formula  case  theory  remark  energy of the activated complex relative to the reactant in the gas phase [eV]
the reaction Ti(CH3)Cl3* → TiCl3* + CH3* on Si-terminated C54-TiSi2(111) precovered with 3.7 N(CH3)2 per nm²  1.36 nm² cell  r2SCAN+rVV10//rev-vdW-DF2  the same calculation in rev-vdW-DF2 missed its lab check on clean surfaces' barriers; the barrier may be far too high, as the path may not begin at the reactant's lowest pose; any barrier to entering the layer is left out  0.01
the reaction CH3CH2OH* → CH3CH2O* + H* on Mo(110) precovered with 1.7 PhEt per nm²  1.75 nm² cell, PhEt: ethylbenzene  r2SCAN+rVV10//rev-vdW-DF2  the same calculation in rev-vdW-DF2 missed its lab check on clean surfaces' barriers; the search may have missed a lower arrangement of the layer; any barrier to entering the layer is left out  -0.68
reaction Sc(acac)3* → Sc(CH3C(O)CHC(CH2)O)(acac)2* + H* on Al/Sc-terminated Al3Sc(111) precovered with 6.9 H per nm²  2.03 nm² cell, acac: acetylacetonate  RPBE//rev-vdW-DF2  the search may have missed a lower arrangement of the layer; any barrier to entering the layer is left out  2.97
reaction Rh(acac)(cod)* → Rh(cyclo[CCH2CH2CHCHCH2CH2CH])(acac)* + H* on Rh(211) precovered with 7.9 O per nm²  1.78 nm² cell, acac: acetylacetonate, cod: 1,5-cyclooctadiene  optB88-vdW//rev-vdW-DF2  the same calculation in rev-vdW-DF2 missed its lab check on clean surfaces' barriers; the surface itself rearranges; any barrier to entering the layer is left out  -0.92